{"compound": "gas-phase reaction WO2I2 + NH3 → WO2I(NH2) + HI", "method": "CCSD(T)//PBE0-D3(BJ)", "remark": "not checked against measurements", "reaction enthalpy at 298 K [kJ/mol]": 36.4}
{"compound": "α-cristobalite SiO2(101) with 2.4 OSiMe3 and 2.4 OH per nm²", "system": "etch step (*O)Si(CH3)3 + HCl(g) → *OH + SiCl(CH3)3(g) (HCl breaking the last Si-O back bond), 1.63 nm² cell", "method": "rev-vdW-DF2//r2SCAN+rVV10", "remark": "not checked against measurements", "adsorption energy before reaction (negative if bound) [eV]": -0.44, "reaction energy (from the separated reactants to the separated products) [eV]": -0.13, "reaction energy (from the separated reactants to the adsorbed products, before desorption) [eV]": -0.56, "desorption energy of the gaseous product [eV]": 0.43}
{"compound": "pristine rhodium (111) substrate", "system": "reacted NF3 (split into N (on Rh) and 3 × F (on Rh)), at a coverage of 1.01/nm²", "method": "r2SCAN on r2SCAN+rVV10 geometries", "remark": "other products may be lower", "work function with the adsorbate [eV]": 5.93}
{"compound": "first intermediate in the aqueous cleavage of the In-As bond of In(OH)2(H2O)-AsH2 (a cluster model of InAs) by water (helped by NH3)", "system": "3 further explicit waters, etchant at 1 mol/L, a path on which the metal first binds the new group; at this point: with the bond whole and a new group other than water on the metal", "method": "ωB97M-V/SMD//B3LYP-D4", "In-As Wiberg bond order (bond to the leaving group)": 0.96, "intrinsic atomic orbital charge on the central In [e]": 1.31, "intrinsic atomic orbital charge on the leaving As [e]": -0.15, "In-N Wiberg bond order (new bond)": 0.36}
{"compound": "Nb5B6", "space_group": "Cmmm, No. 65", "method": "rev-vdW-DF2", "highest phonon frequency, without LO-TO splitting [cm-1]": 746, "zero-point energy [eV/atom]": 0.076, "vibrational entropy at 298 K per mole of formula units [J/(mol K)]": 165.3}
{"compound": "isolated ruthenium adatom on an unsupported 2H-MoTe2 monolayer", "method": "hybrid DFT (HSE06)", "remark": "the same atoms are lower as another defect; such sites, shapes and spins missed their lab check", "net spin moment (charge +1) [μB]": 3, "distance from the Ru atom to its nearest neighbour, Te (charge +1) [Å]": 2.61, "height of the Ru atom above the sheet's outer atomic plane (charge +1) [Å]": 1.50, "Bader charge of the Ru atom (charge +1) [e]": 0.21, "net spin moment (charge 0) [μB]": 2, "distance from the Ru atom to its nearest neighbour, Te (charge 0) [Å]": 2.51}
{"compound": "amorphous In-Ga-Zn-O (In:Ga:Zn = 1:1:4)", "system": "In atom (bonded to 6 O; 3.33 Å from the defect) at an O vacancy holding one H (charge -1; as H on metal; the missing O was bonded to 1 In, 1 Ga and 1 Zn; nearest metals Ga at 2.0 Å, In at 2.1 Å, Zn at 2.4 Å, In at 3.2 Å and Zn at 3.5 Å)", "method": "DFT (r2SCAN)", "remark": "such values missed their lab check, which had only other elements; a learned potential made the glass; it may ionize in a larger cell; metals trap two of the electrons, and in HSE06 such forms are almost never as stable as charge +1", "quadrupole coupling C_Q of ¹¹⁵In [MHz]": -238, "field-gradient asymmetry η": 0.33}
{"compound": "gaseous MnBr(CO)3", "system": "name: bromotricarbonylmanganese", "method": "ωB97M-V//ωB97X-D3(BJ)", "electronic energy of the quintet relative to the singlet [eV]": 0.20, "electronic energy of the triplet relative to the singlet [eV]": 0.41}
{"compound": "amorphous In-Ga oxide (In:Ga = 3:1)", "system": "nearest metal to an H on metal at an O vacancy holding one H (charge +1)", "method": "r2SCAN ΔSCF", "remark": "not checked against measurements; a learned potential made the glass", "scatter (1σ) of the core-level Ga 2p binding-energy shift (over 7 sites where that is Ga) [eV]": 0.20}
{"compound": "the reaction CH3NH* → CH3N* + H* on Si-terminated TaSi2(10-12)", "method": "rev-vdW-DF2", "remark": "this method missed its lab check", "activation barrier from the adsorbed reactant [eV]": 1.18}
{"compound": "Si (silicon)", "system": "Te–vacancy pair (Vac_Si–Te_Si), charge +1, spin 1/2, about Cs symmetry, nucleus: Si with 3 Si at 2.34 Å, with the most spin", "method": "DD-PBE0 on HSE06 geometries", "remark": "the isotropic part lacks core polarization", "isotropic ²⁹Si hyperfine coupling a [MHz]": -249, "axial ²⁹Si hyperfine coupling b (A∥ = a + 2b) [MHz]": -51.6}
{"compound": "S substituting for W at the coincidence interface of tetragonal WSi2(110) with Ti-terminated TiN(111)", "system": "one solute atom per 0.71 nm², matched at 4:9 surface cells, rotated by 0.2°, TiN strained by 1.2% and 0.4%", "method": "DFT (PBEsol)", "remark": "the same calculation in r2SCAN missed its lab check; an idealized interface, with no sites tried inside the TiN; the conductor would break within itself first", "Rice-Wang change in the work of separation per solute atom (negative if embrittling) (solute on the TiN fracture surface) [eV]": -3.97}
{"compound": "monoclinic hafnium oxide", "system": "substitutional Cr impurity at the Hf site (Cr_Hf), charge +2, spin 1, about C1 symmetry, nucleus: Cr with 6 O at 1.65 to 2.18 Å, part of the defect and with the most spin", "method": "PBEsol on HSE06 geometries", "remark": "transition-metal guests' couplings missed their lab check; a lower, rearranged state exists; not a gapped ground state in this method; the orbital term is left out, and may be large", "isotropic ⁵³Cr hyperfine coupling a [MHz]": 14.1, "axial ⁵³Cr hyperfine coupling b (A∥ = a + 2b) [MHz]": 12.8}
{"compound": "O + Pb system (two neutral atoms in free space)", "system": "lowest electronic state found, head-on collision, vs. center-of-mass energy", "method": "scalar-relativistic ωB97M-V", "remark": "not checked against measurements", "distance of closest approach (at 300 eV) [Å]": 0.724, "distance of closest approach (at 1000 eV) [Å]": 0.507, "distance of closest approach (at 3000 eV) [Å]": 0.3407}
{"compound": "reaction TaBr5(g) → TaBr4(g) + Br(g)", "method": "CCSD(T)//ωB97X-D3(BJ)", "remark": "not checked against measurements", "bond dissociation energy at 0 K [eV]": 2.78}
{"compound": "intermediate in the aqueous cleavage of the Si-C bond of Si(OH)3-CH2Cl (a cluster model of a low-k film, as made or after a plasma) by HF", "system": "3 further explicit waters, etchant at 1 mol/L, associative path; at this point: adduct", "method": "ωB97M-V/SMD//B3LYP-D4", "Si-C Wiberg bond order (bond to the leaving group)": 0.71, "intrinsic atomic orbital charge on the central Si [e]": 1.83, "intrinsic atomic orbital charge on the leaving C [e]": -0.69, "Si-F Wiberg bond order (new bond)": 0.46}
{"compound": "uncharged aqueous species [Mn(HO2)2(H2O)4]", "system": "octahedral, sextet, ligand bound by 2 O, protonated at O ×2; ligand, in any protonation state: peroxide", "method": "B3LYP-D4/C-PCM with no outer waters", "O-H bond length of the most positive H [Å]": 0.971, "zero-point energy [kJ/mol]": 337.7, "coordination number of Mn": 6}
{"compound": "CaF2", "space_group": "Fm-3m", "system": "S on F's site", "method": "DD-RSH-CAM", "distance from the S atom to its nearest neighbour, F (charge +5) [Å]": 1.55, "displacement of the S atom from the lattice site (charge +5) [Å]": 1.88, "distance from the S atom to its nearest neighbour, F (charge +3) [Å]": 1.65, "displacement of the S atom from the lattice site (charge +3) [Å]": 1.82, "distance from the S atom to its nearest neighbour, F (charge +1) [Å]": 1.72, "displacement of the S atom from the lattice site (charge +1) [Å]": 0.07}
{"compound": "gaseous RhCp(thf)", "system": "name: (cyclopentadienyl)(tetrahydrofuran)rhodium", "method": "PBE0-D3(BJ)//ωB97X-D3(BJ)", "remark": "not checked against measurements; a ground state's spin is unsure", "adiabatic electron affinity (the anion is in loosely held pieces) [eV]": 0.16, "anion vertical detachment energy (the anion is in loosely held pieces) [eV]": 0.88}
{"compound": "substitutional Co on the Rh site at the Σ3 (111)[1-10] symmetric tilt grain boundary of CsCl-type RhAl", "system": "ground-state solute position, one solute per 0.61 nm² of boundary", "method": "DFT (r2SCAN)", "shortest Co-Al distance from the solute [Å]": 2.50, "shortest Co-Rh distance from the solute [Å]": 2.98, "Hirshfeld magnetic moment of the Co solute [μB]": 1.22, "Voronoi volume of the Co solute [Å³]": 14.0}
{"compound": "an isolated pair of neutral P and Ga atoms", "system": "lowest electronic state found, relative to the separate atoms", "method": "scalar-relativistic r2SCAN", "remark": "not checked against measurements", "interaction energy (0.5 Å apart) [eV]": 912.6, "interaction energy (0.6 Å apart) [eV]": 517.1, "interaction energy (0.7 Å apart) [eV]": 289.9, "interaction energy (0.8 Å apart) [eV]": 169.0, "interaction energy (0.9 Å apart) [eV]": 103.4, "interaction energy (1 Å apart) [eV]": 65.72}
{"compound": "pristine Ru(0001) slab", "system": "band of the rock of CH3 bonded to Ru and Si (the 2nd highest in wavenumber of 3 such; one mode per cell) at the reacting site before the step Cl* + SiMe3* → SiMe3Cl (earlier: SiMe3Cl dissociates at its bond to Cl), slab model with a cell area of 1.0 nm²", "method": "r2SCAN+rVV10", "remark": "such values missed their lab check in r2SCAN+rVV10", "harmonic wavenumber [cm-1]": 772}
{"compound": "gaseous TaCl2(OEt)", "system": "name: dichloro(ethoxo)tantalum", "method": "B2GP-PLYP-D3(BJ)//ωB97X-D3(BJ)", "electronic energy of the triplet relative to the singlet [eV]": 0.13}
{"compound": "amorphous gallium zinc oxide with an atomic Ga:Zn ratio of 1:5", "system": "Zn atom (bonded to 4 O; 3.57 Å from the defect) at an O vacancy holding one H (charge +1; as H on metal; the missing O was bonded to 4 Zn; nearest metals Zn at 1.7 Å, Zn at 2.1 Å, Zn at 2.8 Å, Zn at 3.2 Å and Zn at 3.6 Å)", "method": "LAK on r2SCAN geometries", "remark": "such values missed their lab check; a learned potential made the glass; includes a lasting rearrangement of the glass; the sign means little, as η is near 1", "quadrupole coupling C_Q of ⁶⁷Zn [MHz]": -34.2}
{"compound": "hydroxylated monoclinic ZrO2 (-111) surface with a bridging OH density of 4.5 nm⁻²", "system": "tricarbonyl(trimethylenemethane)ruthenium adsorbed on a full inhibitor layer of butanethiol (bound by BuSH + OH* → C4H9S* + H2O; 3.0 per nm²), less one molecule per cell,, 1.33 nm² surface unit cell, gas-phase pressure of 10 Pa", "method": "transition-state theory on ωB97M-V//r2SCAN+rVV10", "remark": "not checked against measurements; with estimated vibrations", "log10 of the equilibrium fractional coverage by the intact molecule, ignoring reactions (250 °C)": -4.0}
{"compound": "beta-Si3N4", "space_group": "P63/m", "system": "interstitial O next to interstitial O, charge 0, C1 symmetry, atom: the defect's O with the shorter distance to its nearest Si, with 2 Si as neighbours", "method": "DFT (r2SCAN)", "remark": "further local modes may be missing", "single-atom (Einstein) wavenumber (stiffest axis, with all other atoms held) [cm-1]": 846, "single-atom (Einstein) wavenumber (middle axis, with all other atoms held) [cm-1]": 499, "single-atom (Einstein) wavenumber (softest axis, with all other atoms held) [cm-1]": 444}
{"compound": "Sb substituting for Si at the Σ5 (310)[001] symmetric tilt grain boundary in fluorite NiSi2", "system": "one solute atom per 0.92 nm²", "method": "DFT (PBEsol)", "remark": "not checked against measurements", "segregation energy from a substitutional site in bulk NiSi2 (negative if bound) (most stable site) [eV]": -1.16}
{"compound": "Ge (germanium)", "space_group": "Fd-3m, No. 227", "system": "1/2[1-10](111) slip, shuffle-type slip, interplanar direction extended by 3%, energy counted with the work against the fixed normal stress", "method": "PBEsol on r2SCAN geometries", "remark": "not checked against measurements", "unstable stacking fault energy (relaxed only along the normal) [mJ/m²]": 1125}
{"compound": "the gas-phase dissociation PH2(NHMe) → PH(NHMe) + H", "method": "B2GP-PLYP-D3(BJ)//ωB97X-D3(BJ)", "remark": "not checked against measurements", "bond dissociation energy at 0 K [eV]": 3.10}
{"compound": "polar o-phase (Pca21) Hf0.5Zr0.5O2 (001) film with 2 layers of metal ions and vacuum on both sides", "system": "polarization along the c axis, alternating Hf/Zr layers, coverage of 2 H2O per 26 Å² on each surface", "method": "HSE06 on r2SCAN+rVV10 geometries", "remark": "not checked against measurements; it may have no barrier to the lower form; sensitive to the arrangement of H; only metastable; the k-mesh can miss a band edge", "electron affinity (from the bulk band edge, polarization's positive face) [eV]": 0.57, "electron affinity (from the bulk band edge, polarization's negative face) [eV]": 0.94}
{"compound": "bare niobium (110) facet", "system": "etch step CCl4(g) → CCl (on 4 Nb) + 3 Cl (each on 3 Nb) (CCl4 breaking its C-Cl bond), in-plane supercell area: 1.23 nm2", "method": "r2SCAN+rVV10", "remark": "not checked against measurements; no saddle was found", "activation barrier (from the start of the path) [eV]": 0.00}
{"compound": "N on O's site in amorphous InGaZnO4 (cooled at 270 K/ps)", "system": "at an O site originally bonded to Ga at 1.90 Å, Ga at 2.04 Å, In at 2.12 Å, In at 2.30 Å", "method": "HISS", "remark": "a learned potential made the glass; not checked against measurements, and a related check on crystals missed; one site in one model", "transition level below conduction band (+1/-1) [eV]": 0.89, "transition level above valence band (+1/-1) [eV]": 2.61}